With LC-ωPBE-D3(BJ)/SMD//B3LYP-D4, we obtain for H3PO4-mediated Si–Ge bond hydrolysis in Si(GeH3)(OH)2–GeH3 (SiGe cluster model) in water (3 additional explicit water molecules, 1 M etchant, associative mechanism) (remark: this method missed its lab check; ωB97M-V's barriers for Ge and SiGe are far above those from measured etch rates) a Gibbs free energy barrier at 25 °C (largest rise from the reactants or any preceding minimum) of 97.6 kJ mol⁻¹ and a log₁₀(k_TST/s⁻¹) per bond (25 °C, [etchant] = 1 M) of -4.3.
With LC-ωPBE-D3(BJ)/SMD//B3LYP-D4, we obtain for the aqueous cleavage of the Si-N bond of Si(NH2)2F-NHSiH3 (a cluster model of silicon nitride) by acid hydrolysis with H3O⁺ (6 further explicit waters, etchant at 1 mol/L, an alternative to the lowest path found, associative path) (remark: this method missed its lab check; ωB97M-V's Si-N barriers are far below those from measured etch rates) a Gibbs free energy barrier at 25 °C (largest rise from the reactants or any preceding minimum) of 30.9 kJ mol⁻¹.
Calculations on the aqueous oxidation of the Ge-Si bond of GeH2(SiH3)-SiH3 (a cluster model of SiGe) by HO2⁻ (no further explicit waters, etchant at 1 mol/L, an alternative to the lowest path found, multistep oxidation) with r²SCAN-D4/SMD//B3LYP-D4 (remark: this method missed its lab check; rough, as a constrained structure stands in for a saddle; with so few waters the separated reactants lie too high, so the etchant seems too reactive; ωB97M-V's barriers for Ge and SiGe are far above those from measured etch rates) yield a Gibbs free energy barrier at 25 °C (largest rise from the reactants or any preceding minimum) of 25.2 kJ mol⁻¹.
With ωB97M-V/SMD//B3LYP-D4, we obtain for the aqueous cleavage of the Si-Si bond of Si(OSiH3)3-SiH3 (a cluster model of silicon under its native oxide) by water (alternative associative route rather than the lowest found, in neat water with 3 additional explicit waters) (remark: this method missed its lab check) a Gibbs free energy barrier at 25 °C (largest rise from the reactants or any preceding minimum) of 116.3 kJ mol⁻¹.
With r²SCAN-D4/SMD//B3LYP-D4, we obtain for the aqueous cleavage of the Ge-Si bond of GeH(SiH3)(OH)-SiH3 (a cluster model of SiGe) by water (3 further explicit waters, in pure water, a second alternative to the lowest path found, direct path with no adduct) (remark: this method missed its lab check; ωB97M-V's barriers for Ge and SiGe are far above those from measured etch rates) a Gibbs free energy barrier at 25 °C (largest rise from the reactants or any preceding minimum) of 160.2 kJ mol⁻¹.
With LC-ωPBE-D3(BJ)/SMD//B3LYP-D4, we obtain for Ge cluster model GeHF2-GeH3 undergoing Ge-Ge oxidation by peroxyacetic acid in water (3 additional explicit water molecules, 1 M etchant, single-step oxidation, alternative to the lowest pathway found) (remark: this method missed its lab check; ωB97M-V's barriers for Ge and SiGe are far above those from measured etch rates) a Gibbs free energy barrier at 25 °C (largest rise from the reactants or any preceding minimum) of 141.5 kJ mol⁻¹.
Calculations on Si-Si bond scission by OH⁻(aq) in Si(OSiH3)(SiH3)2-SiH3 (a molecular model of Si under native oxide) (3 additional explicit water molecules, 1 M etchant, associative mechanism) with r²SCAN-D4/SMD//B3LYP-D4 (remark: this method missed its lab check; rough, as its top isn't a saddle) yield a Gibbs free energy barrier at 25 °C (largest rise from the reactants or any preceding minimum) of 36.7 kJ mol⁻¹ and a log₁₀(k_TST/s⁻¹) per bond (25 °C, [etchant] = 1 M) of 6.4.
Calculations on the reaction of SiH3-NHSiH3 (H-rich nitride or polysilazane model cluster) with liquid water to break the Si–N bond (alternative associative route rather than the lowest found, in neat water with 3 additional explicit waters) with ωB97M-V/SMD//B3LYP-D4 (remark: this method missed its lab check; ωB97M-V's Si-N barriers are far below those from measured etch rates) yield a Gibbs free energy barrier at 25 °C (largest rise from the reactants or any preceding minimum) of 107.6 kJ mol⁻¹.
With ωB97M-V/SMD//B3LYP-D4, we obtain for OH⁻-mediated Si–N bond scission in the SiBN model cluster Si(OH)3-NHBH2 in water (3 additional explicit water molecules, 1 M etchant, associative mechanism) (remark: this method missed its lab check; ωB97M-V's Si-N barriers are far below those from measured etch rates) a Gibbs free energy barrier at 25 °C (largest rise from the reactants or any preceding minimum) of 68.8 kJ mol⁻¹, a log₁₀(k_TST/s⁻¹) per bond (25 °C, [etchant] = 1 M) of 0.7 and an Eyring log(k2/M⁻¹ s⁻¹) per bond at 25 °C and infinite dilution of 3.1.
Calculations on the aqueous-phase attack of the HF2⁻ ion that cleaves the Si–N bond of Si(NH2)2F-NHSiH3 (a cluster representing silicon nitride) (1 further explicit water, etchant at 1 mol/L, an alternative to the lowest path found, associative path) with r²SCAN-D4/SMD//B3LYP-D4 (remark: this method missed its lab check; with so few waters the separated reactants lie too high, so the etchant seems too reactive; ωB97M-V's Si-N barriers are far below those from measured etch rates) yield a Gibbs free energy barrier at 25 °C (largest rise from the reactants or any preceding minimum) of 46.1 kJ mol⁻¹.
With r²SCAN-D4/SMD//B3LYP-D4, we obtain for the aqueous cleavage of the Si-N bond of Si(SiH3)(NH2)2-NHSiH3 (a cluster model of silicon-rich nitride) by F⁻ (3 further explicit waters, etchant at 1 mol/L, associative path) (remark: this method missed its lab check; the vibrations don't confirm a saddle; ωB97M-V's Si-N barriers are far below those from measured etch rates) a Gibbs free energy barrier at 25 °C (largest rise from the reactants or any preceding minimum) of 69.2 kJ mol⁻¹ and a log₁₀(k_TST/s⁻¹) per bond (25 °C, [etchant] = 1 M) of 0.7.
With r²SCAN-D4/SMD//B3LYP-D4, we obtain for the aqueous cleavage of the B-O bond of [B(OH)3-OSiH3]⁻ (a cluster model of borosilicate glass) by H3PO4 (dissociative mechanism, 3 additional explicit waters, etchant concentration 1 mol/L) (remark: this method missed its lab check) a Gibbs free energy barrier at 25 °C (largest rise from the reactants or any preceding minimum) of 39.1 kJ mol⁻¹ and a log₁₀(k_TST/s⁻¹) per bond (25 °C, [etchant] = 1 M) of 5.9.